Q: What does DFT-PBE give for VTiO4 (#8)?
A: The magnetic moment per atom is 0.17 μB/atom.